DFT results

| formula | case | method | remark | desorption energy of the gaseous product [eV] |
|---|---|---|---|---|
| a-SiO$_2$ surface, OH coverage 4.1 nm⁻² | etch step (*O)2SiF2 + HF(g) + NH3(g) → (*O)SiF3 + *OH + NH3(g) (HF breaking the Si-O back bond, with NH3 as the proton's relay), initial bond lengths at one Si site: Si–F 1.58 and 1.58 Å, Si–O 1.59 and 1.61 Å, cell area 1.45 nm² | HSE06-D3(BJ)//r2SCAN+rVV10 | not checked against measurements; a better way to the gas may need less; one patch of a glass that a learned potential made; one site of one small amorphous model; the product is barely a minimum; the reference surface relaxed to a lower form; the surface is metastable, as it has a lower form | 0.81 |